Within r2SCAN+rVV10, Pm-3m ScAl3(110) on C2/m MgMoO4(110) is found to have a shortest interatomic distance across the interface of 1.77 angstrom and an interface dipole Δ of -0.05 eV.

R3m NiS(10-11) on P-3m1 SnS2(0001) was studied in r2SCAN+rVV10, where its shortest interatomic distance across the interface equals 2.23 angstrom and its interface dipole Δ equals 0.01 eV.

CrSi2 (10-10) (P6222) on PtAs2 (110) (Pa-3) was studied in r2SCAN+rVV10, where its shortest interatomic distance across the interface equals 2.38 angstrom.

Cr3C2 (001) (Pnma) on La2Si2O7 (001) (P21/c) was studied in r2SCAN+rVV10, where its shortest interatomic distance across the interface equals 1.91 angstrom and its interface dipole Δ equals 1.37 eV.

Within r2SCAN+rVV10, Pd (100) (Fm-3m) on BN (110) (F-43m) is found to have a shortest interatomic distance across the interface of 2.09 angstrom and an interface dipole Δ of -0.15 eV.

Within r2SCAN+rVV10, Ba4Sb2O (001) (I4/mmm) on Si3Ge (110) (P-4m2) [diamond structure (100)] is found to have a shortest interatomic distance across the interface of 2.57 angstrom and an interface dipole Δ of -2.05 eV.

Within r2SCAN+rVV10, FeNi3 (110) (Pm-3m) on HfO2 (10-1) (P21/c) is found to have a shortest interatomic distance across the interface of 1.80 angstrom and an interface dipole Δ of 0.18 eV.

PrMg (110) (Pm-3m) on GeSe (001) (Pnma) was studied in r2SCAN+rVV10, where its shortest interatomic distance across the interface equals 2.63 angstrom and its interface dipole Δ equals -0.83 eV.